| Formula | System | Functional | Remark | Result |
|---|---|---|---|---|
| amorphous InGaZnO4 with a low mass density of 4.75 g cm⁻³ | hydroxyl's H at interstitial H (charge -1; with two electrons trapped on metals) | HSE06 on r2SCAN geometries | such values missed their lab check, which had only other elements; a learned potential made the glass; some sites may ionize in a larger cell; some sites aren't minima in HSE06; some sites include a lasting rearrangement of the glass; most sites are probably less stable than at charge +1 | average absolute value of C_Q(²H) across the 7 O–H sites whose O has 1 In and 1 Zn bonded neighbors 0.261 MHz; average absolute value of C_Q(²H) across the 4 O–H sites whose O has 1 In and 2 Zn bonded neighbors 0.294 MHz |
| amorphous In-Ga-Zn-O (In:Ga:Zn = 3:2:1) | H on metal at interstitial H (charge -1) | HSE06 on r2SCAN geometries | such values missed their lab check, which had only other elements; a learned potential made the glass; some sites aren't minima in HSE06; some sites include a lasting rearrangement of the glass; most sites probably have a lower form | magnitude of the ²H quadrupole coupling constant C_Q (e²qQ/h), mean of 4 sites bonded to 1 In and 1 Ga 0.065 MHz; magnitude of the ²H quadrupole coupling constant C_Q (e²qQ/h), mean of 7 sites bonded to 1 In and 1 Zn 0.064 MHz |
| amorphous In-Zn oxide (In:Zn = 1:2) | hydroxyl's H at interstitial H (charge -1; with two electrons trapped on metals) | DFT-r2SCAN | such values missed their lab check, which had only other elements; a learned potential made the glass; most sites may ionize in a larger cell; most sites include a lasting rearrangement of the glass; most sites are probably less stable than at charge +1 | mean abs(C_Q) for ²H over 29 sites 0.247 MHz; ²H nuclear quadrupole coupling constant C_Q (absolute value, minimum over 29 sites) 0.140 MHz; largest absolute ²H quadrupole coupling constant C_Q among 29 sites 0.319 MHz; 1σ width of the distribution of ²H quadrupolar coupling (C_Q) magnitudes over 29 sites 0.047 MHz; average absolute value of C_Q(²H) across the 5 O–H sites whose O has 2 In and 1 Zn bonded neighbors 0.207 MHz; average absolute value of C_Q(²H) across the 4 O–H sites whose O has 1 In and 1 Zn bonded neighbors 0.261 MHz |
| amorphous oxide of In and Ga in the atomic ratio 1:2 | H on metal at interstitial H (charge -1) | LAK on r2SCAN geometries | such values missed their lab check, which had only other elements; a learned potential made the glass; some sites include a lasting rearrangement of the glass; most sites probably have a lower form | mean abs(C_Q) for ²H over 32 sites 0.069 MHz; ²H nuclear quadrupole coupling constant C_Q (absolute value, minimum over 32 sites) 0.036 MHz; largest absolute ²H quadrupole coupling constant C_Q among 32 sites 0.099 MHz; 1σ width of the distribution of ²H quadrupolar coupling (C_Q) magnitudes over 32 sites 0.019 MHz; magnitude of the ²H quadrupole coupling constant C_Q (e²qQ/h), mean of 7 sites bonded to 1 Ga 0.086 MHz; magnitude of the ²H quadrupole coupling constant C_Q (e²qQ/h), mean of 5 sites bonded to 2 Ga 0.084 MHz |
| amorphous oxide of In and Zn in the atomic ratio 1:5 | hydroxyl's H at interstitial H (charge -1; with two electrons trapped on metals) | DFT-r2SCAN | such values missed their lab check, which had only other elements; a learned potential made the glass; most sites may ionize in a larger cell; some sites include a lasting rearrangement of the glass; most sites are probably less stable than at charge +1 | mean abs(C_Q) for ²H over 24 sites 0.220 MHz; ²H nuclear quadrupole coupling constant C_Q (absolute value, minimum over 24 sites) 0.145 MHz; largest absolute ²H quadrupole coupling constant C_Q among 24 sites 0.300 MHz; 1σ width of the distribution of ²H quadrupolar coupling (C_Q) magnitudes over 24 sites 0.046 MHz; average absolute value of C_Q(²H) across the 8 O–H sites whose O has 1 In and 2 Zn bonded neighbors 0.210 MHz; mean abs(C_Q) of ²H over 3 sites where the attached O is coordinated by 2 Zn 0.217 MHz |
| amorphous oxide of Ga and Zn in the atomic ratio 1:1 | H on metal at interstitial H (charge -1) | DFT-r2SCAN | such values missed their lab check, which had only other elements; a learned potential made the glass; some sites aren't minima in HSE06; some sites include a lasting rearrangement of the glass; most sites probably have a lower form | mean abs(C_Q) for ²H over 34 sites 0.063 MHz; ²H nuclear quadrupole coupling constant C_Q (absolute value, minimum over 34 sites) 0.034 MHz; largest absolute ²H quadrupole coupling constant C_Q among 34 sites 0.093 MHz; 1σ width of the distribution of ²H quadrupolar coupling (C_Q) magnitudes over 34 sites 0.017 MHz; magnitude of the ²H quadrupole coupling constant C_Q (e²qQ/h), mean of 3 sites bonded to 1 Ga 0.074 MHz; magnitude of the ²H quadrupole coupling constant C_Q (e²qQ/h), mean of 9 sites bonded to 1 Ga and 1 Zn 0.069 MHz |
| amorphous In-Ga-Zn oxide (In:Ga:Zn = 1:1:4) | hydroxyl's H at interstitial H (charge -1; with two electrons trapped on metals) | DFT-r2SCAN | such values missed their lab check, which had only other elements; a learned potential made the glass; most sites may ionize in a larger cell; some sites aren't minima in HSE06; some sites include a lasting rearrangement of the glass; most sites are probably less stable than at charge +1 | average absolute value of C_Q(²H) across the 4 O–H sites whose O has 1 In and 2 Zn bonded neighbors 0.230 MHz; mean abs(C_Q) of ²H over 7 sites where the attached O is coordinated by 3 Zn 0.222 MHz |